Simulation summary

TiGe2O6 (C2) by HSE06 (remark: doubtful: it includes the strain energy of another functional's geometry) → formation energy referenced to the P3221 phases of GeO₂ and TiO₂ -3.980 meV per atom